Calculated properties

We ran r2SCAN on Cu2CdSiS4 in I-42m, No. 121 and found that its bulk modulus B_0 is 82 GPa.
When NbSiSb in P4/nmm, No. 129 is calculated with PBEsol, the bulk modulus B_0 is 147 GPa.